First-principles data

single Re atom on unsupported monolayer hexagonal BN with a six-atom ring hole passivated by 6 H, one per rim atom, where it lands, in a periodic sheet of 72 atoms / HSE06+rVV10 on r²SCAN+rVV10 geometries / highest filled level relative to the vacuum (on the atom's side) -5.06 eV / lowest empty level relative to the vacuum (on the atom's side) -2.77 eV
amorphous In-Ga-Zn oxide (In:Ga:Zn = 4:2:3), O atom (bonded to 1 In, 1 Ga and 2 Zn; to 1 Ga and 2 Zn without the defect; 2.69 Å from the defect) at interstitial H (charge -1; as a hydroxyl; nearest metals Zn at 2.3 Å, Ga at 2.3 Å, Zn at 2.6 Å, Zn at 2.7 Å and In at 2.7 Å) / r2SCAN meta-GGA (remark: such values missed their lab check; a learned potential made the glass; metals trap two of the electrons, and in HSE06 such forms are almost never as stable as charge +1) / quadrupole coupling C_Q of ¹⁷O 2.37 MHz / field-gradient asymmetry η 0.13
gaseous SnH, name: tin monohydride / binary-encounter-Bethe (BEB) theory on Hartree-Fock orbitals with an ωB97M-V threshold (remark: not checked against measurements) / electron-impact ionization rate coefficient (Maxwellian electrons, kT = 2 eV) 9.9e-16 m³/s / electron-impact ionization rate coefficient (Maxwellian electrons, kT = 3 eV) 4.8e-15 m³/s / electron-impact ionization rate coefficient (Maxwellian electrons, kT = 5 eV) 2e-14 m³/s / electron-impact ionization rate coefficient (Maxwellian electrons, kT = 10 eV) 6.7e-14 m³/s
addition of H⁺ and Cl⁻ to neutral [ZrCl(OH)3(H2O)2] in water to form [ZrCl2(OH)2(H2O)2] with elimination of H2O / ωB97M-V/SMD//B3LYP-D4 with no outer waters and a literature proton hydration energy (remark: not checked against measurements, and ωB97M-V/SMD's mean absolute error on binding constants is 8.1 log units) / log10 of the equilibrium constant at 25 °C 6.2 / standard Gibbs energy of reaction at 25 °C -35.5 kJ/mol
zinc-blende InAs (F-43m), Be on In's site, charge -1, no free-carrier scattering, 1e20 defects/cm³ / HSE06 (partly with r²SCAN force constants) + T-matrix and Boltzmann transport (remark: the same calculation in r2SCAN missed its lab check on dopants that give free carriers; the defect's scattering is probably a little low) / lattice thermal conductivity at 300 K (free paths limited by boundaries to 20 nm) 2.84 W/(m K) / lattice thermal conductivity at 300 K (free paths limited by boundaries to 100 nm) 5.95 W/(m K) / lattice thermal conductivity at 300 K (free paths limited by boundaries to 1000 nm) 12.2 W/(m K)
perovskite SrTiO3 with 1 Ba for Sr in 4 formula units, (001) film at -2% biaxial strain, space group Cmm2, pseudocubic axes a ≤ b / DFT-LDA (remark: not checked against measurements; for one orientation of the dopants; omits the quantum motion that keeps real SrTiO3 non-polar; includes local shifts around the defects) / mean polar displacement of Ti along a 0.000 Å / mean polar displacement of Ti along b 0.000 Å / mean polar displacement of Ti along c 0.115 Å
H2O2-induced oxidation in water of the Ge–Si linkage in a Ge(SiH3)(OH)2–SiH3 cluster representing SiGe, 1 further explicit water, etchant at 1 mol/L, multistep oxidation / DLPNO-CCSD(T)/CBS//B3LYP-D4 plus ωB97M-V/SMD solvation (remark: this method missed its lab check) / Gibbs energy of the product complex relative to the separated reactants (25 °C) -447.3 kJ/mol
hydrogenated amorphous carbon (a-C:H) with 36% H (modelled as C96H54), one H2 molecule, at one cell's bottleneck, in a ring of 23 C atoms, centred 1.64 Å from the nearest atom of the undisturbed glass, closest contact H to H 1.73 Å / rev-vdW-DF2 on r²SCAN+rVV10 geometries (remark: the same calculation in r2SCAN+rVV10 missed its lab check on average over such films; the glass is a bond-switching model) / barrier to permeation (highest point of the easiest path through the glass, relative to the free gas) 0.79 eV / barrier to diffusion (highest point of the easiest path through the glass, relative to the lowest site) 0.81 eV
Al adatom on Al2Lu(111) (C15 structure, Al termination), ideal cut, lowest-energy termination / r²SCAN + transition-state theory with r²SCAN vibrations (remark: this method missed its lab check on pure metals' adatoms; uses lower magnetic states in which it wasn't relaxed) / log10 of the defect's own diffusion coefficient in cm²/s at 300 °C -9.5 / log10 of the surface mass-transport diffusivity δD in cm³/s at 100 °C (stoichiometric crystal) -33.8 / log10 of the surface mass-transport diffusivity δD in cm³/s at 300 °C (stoichiometric crystal) -25.3 / log10 of the surface mass-transport diffusivity δD in cm³/s at 400 °C (stoichiometric crystal) -22.9
carbon-bridged OSG (SiCOH) with bridging CH2:O = 1:3 (model Si32C16O48H32), one CO2 molecule, at one cell's bottleneck, in a ring of 9 Si, 1 C and 8 O atoms, centred 2.24 Å from the nearest atom of the undisturbed glass, closest contact O to H 2.08 Å, at the transition state / r²SCAN+rVV10 (remark: the glass is a bond-switching model; a lower path may be missing) / harmonic wavenumber of the guest with the glass held still (7th highest mode) 110 cm-1 / harmonic wavenumber of the guest with the glass held still (8th highest mode) 90 cm-1
methylated amorphous SiO2 with 2.8 × 10¹⁴ Si-CH3/cm² and 1.4 × 10¹⁴ OH/cm² (SiOCH model), H2 adsorbed on a full inhibitor layer of hexamethyldisilazane (bound by SiMe3(NHSiMe3) + H* → SiC3H9* + SiC3H11N; 0.7 per nm²), 1.45 nm² cell, gas at 10 Pa / transition-state theory on r²SCAN+rVV10 (remark: this method missed its lab check on layers' densities and losses; one patch of a glass that a learned potential made; the slab may have a lower form) / log10 of the equilibrium fractional coverage by the intact molecule, ignoring reactions (250 °C) -7.8
GaF3(01-12) with a single extra GaF3 formula unit, reaction Ga* + 3 F* + 3 CH4(g) → Ga(CH3)3(g) + 3 HF(g) at the added Ga atom (originally bonded to 6 F), 2.01 nm² cell / rev-vdW-DF2//r²SCAN+rVV10 (remark: r2SCAN+rVV10 missed its lab check on which materials etch) / overall reaction energy per atom removed 5.00 eV
low-density amorphous InGaZnO4 (5.24 g/cm³), O atom (bonded to 2 In and 1 Ga; 2.94 Å from the defect) at an O vacancy holding two H (charge 0; as two H on metals; the missing O was bonded to 2 In and 2 Zn; nearest metals In at 1.9 Å, In at 2.2 Å, Zn at 2.3 Å, Zn at 2.3 Å and Ga at 3.4 Å) / r2SCAN meta-GGA (remark: such values missed their lab check; a learned potential made the glass) / quadrupole coupling C_Q of ¹⁷O 4.94 MHz / field-gradient asymmetry η 0.56
wurtzite-type AlN with beryllium substituted on 8.33% and hafnium on 8.33% of the cation sites, stress-free, one quasi-random Al40Be4Hf4N48 cell / r2SCAN meta-GGA (remark: the same calculation in r2SCAN+rVV10 missed its lab check) / optical permittivity perpendicular to c 4.52 / optical permittivity along c 4.78
niobium nitride (P-6m2), solute Co atoms, rich limits set by the pure elements or spontaneous vacancies, ignoring other compounds / r2SCAN meta-GGA (remark: this method missed its lab check; this route is in doubt) / equilibrium activation energy of diffusion by N vacancies, from its most stable site (Nb-rich) 5.78 eV / equilibrium activation energy of diffusion by N vacancies, from its most stable site (N-rich) 13.75 eV
C54 titanium disilicide (Fddd), Sn dopant on a Si site (Sn_Si) / r2SCAN meta-GGA (remark: not checked against measurements) / relaxation volume 10.6 Å³ / slope of the formation energy with tensile biaxial strain in the (001) plane -162 meV/% / slope of the formation energy with tensile strain under uniaxial stress along [100] -78 meV/%
gas-phase reaction Ta(NMe2)5 → TaH(NMe2)4 + MeN=CH2 / ωB97M(2)//PBE0-D3(BJ) (remark: not checked against measurements) / reaction enthalpy at 298 K 161.5 kJ/mol
gas-phase dissociative ionization e⁻ + WCp(CO)2(NO) → WCp(CO)2 + NO⁺ + 2 e⁻ / r²SCAN-D4//ωB97X-D3(BJ) (remark: not checked against measurements; a ground state's spin is unsure) / thermochemical threshold energy at 0 K 14.09 eV
a-Si3N4 surface at coverages of 4.3 nm⁻² for F and 4.3 nm⁻² for NH, reaction N-H* + SiMe3(NMe2) → N-SiMe3* + HNMe2 (SiMe3(NMe2) = (dimethylamino)trimethylsilane), 1.16 nm² cell, gas at 10 Pa / transition-state theory on r²SCAN+rVV10 (remark: this method missed its lab check on sticking probabilities; its edge-sharing tetrahedra may be unusually reactive; one patch of a glass that a learned potential made; the slab has a lower form) / log10 of the net rate per site in s⁻¹, ignoring competing reactions (150 °C) -8.5 / log10 of the net rate per site in s⁻¹, ignoring competing reactions (250 °C) -7.3 / log10 of the net rate per site in s⁻¹, ignoring competing reactions (350 °C) -6.5 / log10 of the net rate per site in s⁻¹, ignoring competing reactions (450 °C) -5.9
α-Al2O3(0001) (hydroxylated, bridging OH: 15.3 nm⁻²), gain peak (mostly the O-H stretch of hydrogen-bonded OH bonded to two Al) in the infrared difference spectrum (after less before, reacting groups only, field normal to the surface, 20 cm-1 line width) of the step O-MoF5* + H2O → O-MoF4(OH)* + HF (earlier: MoF6 binds at O-H and loses F as HF), 1.4 nm² cell / r²SCAN+rVV10 (remark: not checked against measurements; the product may have lower forms) / infrared intensity gained (per cell, as that of one line of the same height) 120 km/mol
borophosphosilicate glass with three B and two P to 14 Si (modelled as Si28B6P4O75), reaction B-O + HCl → B-Cl + H-O of one molecule with one B-O bond, lowest found in a search over such bonds / PBE0-D3(BJ) on r²SCAN+rVV10 geometries (remark: barely checked against measurements; the glass is a bond-switching model; probably about 0.2 eV too low, to judge by coupled cluster on molecules; the attacked bond doesn't fully break) / transition-state energy (relative to the free gas and the empty glass) 0.78 eV
beta-Ga2O3 (C2/m), interstitial N, net spin 2 μB at charge +1 and 1 μB at charge 0, in a metastable form at charge +1 / DD-r²SCAN (remark: such barriers missed their lab check, and real ones can be far lower) / classical capture barrier from the configuration-coordinate curves (electron capture at charge +1) 0.17 eV / Marcus capture barrier (electron capture at charge +1) 0.22 eV
Be-doped polar orthorhombic HfO2 (Pca2₁) with Be on 3.12% of cation sites and charge-compensating vacancies on 1.56% of O sites, (111) film at 0% biaxial strain, one quasi-random Hf31BeO63 cell, single domain, axis 1 the long one and 3 along the polarization as counted from fluorite / r²SCAN+rVV10 (remark: not checked against measurements) / elastic constant C44 94 GPa / elastic constant C55 91 GPa / elastic constant C66 129 GPa
β-PbF2 (111) surface, top Pb atom (originally bonded to 7 F) carrying 1 acac (the surface has 1 F fewer), 1.35 nm² cell / r²SCAN+rVV10 / Bader charge of the Pb atom 1.59 e / total Bader charge of the ligands -0.80 e / outward displacement of the Pb atom -0.09 Å / length of the Pb atom's shortest bond to the surface 2.36 Å / number of the Pb atom's remaining bonds to the surface 5
dissociative electron attachment to gas-phase CH3CHF2 giving CHF2CH2⁻ (a weakly bound complex of fragments) + H, parent molecule: 1,1-difluoroethane / r²SCAN-D4//ωB97X-D3(BJ) (remark: not checked against measurements) / thermochemical threshold energy at 0 K 2.57 eV
elementary step MoOI3* + * → MoI3* + O* on Mo(110) / r²SCAN+rVV10//rev-vdW-DF2 (remark: the same calculation in rev-vdW-DF2 missed its lab check; further bonds break past the saddle) / activation barrier from the adsorbed reactant 0.06 eV
bare Rh(111), Hf atom (bonded to 4 Cl, and to 3 Rh of the surface) of intact adsorbed HfCl4, coverage 1.01 per nm² / r²SCAN on r²SCAN+rVV10 geometries / Bader charge of Hf (ground state) 2.12 e / Bader charge of Hf (with the core hole, counting its charge) 1.90 e / adsorbate's gain of Bader electrons with the core hole (which overstates the charge transfer) 1.02
CCCHCHCC adsorbed on Al/Ni-terminated NiAl(110) / rev-vdW-DF2 / shortest bond from adsorbate C to surface Ni 1.93 Å / shortest bond from adsorbate C to surface Al 2.04 Å / longest C-C bond length within the adsorbate 1.41 Å / C-H bond length within the adsorbate 1.09 Å
pristine Cu(111), F atom (bonded to Mo; F-Mo 1.86 Å) of intact adsorbed MoF6, coverage 1.14 per nm² / r²SCAN ΔSCF on r²SCAN+rVV10 geometries (remark: not checked against measurements; a charge-transfer final state, so the main line may lie higher) / core-level F 1s binding-energy shift (relative to F bonded to Mo in gaseous MoF6, after adding the adsorbate-free surface's work function) -5.23 eV / final-state (screening) part of the F 1s shift (relative to F bonded to Mo in gaseous MoF6, after adding the adsorbate-free surface's work function) -3.05 eV
3C-silicon carbide (F-43m), Si vacancy (V_Si), net spin 0 μB at charge 0 and 1 μB at charge -1, in a metastable form at charge -1 / DD-r²SCAN (remark: the spin is unsure; may be a broken-symmetry spin state; such values missed their lab check) / vertical emission energy if radiative (electron capture at charge 0) 0.53 eV / vertical photoionization energy (electron release from charge -1) 1.06 eV / vertical emission energy if radiative (hole capture at charge -1) 1.55 eV / vertical photoionization energy (hole release from charge 0) 2.07 eV
the gas-phase reaction V(NEt2)4 → VH(NEt2)3 + EtN=CHMe / ωB97M-V//PBE0-D3(BJ) (remark: not checked against measurements) / reaction enthalpy at 298 K 172.5 kJ/mol / Gibbs energy of reaction at 298 K and 1 bar 111 kJ/mol / Gibbs energy of reaction at 500 K and 1 bar 67 kJ/mol / Gibbs energy of reaction at 700 K and 1 bar 23 kJ/mol
gaseous GaH2(NEt2), name: (diethylamido)dihydridogallium / ωB97M-V//ωB97X-D3(BJ) (remark: not checked against measurements; the ion is at best metastable) / adiabatic electron affinity -0.05 eV / anion vertical detachment energy 0.77 eV